At the PBEsol+DMFT level, BaMnSn (P4/nmm) shows a maximum long-time d-shell magnetic moment in the paramagnetic phase of 4.720 Bohr magnetons and a max. instantaneous d moment of 4.753 Bohr magnetons.
According to PBEsol+DMFT, intermetallic TiRhCuSn (F4̄3m, no. 216) has a maximum long-time d-shell magnetic moment in the paramagnetic phase of 0.099 Bohr magnetons, a max. instantaneous d moment of 1.614 Bohr magnetons and a quasiparticle mass enhancement 1/Z of 1.150.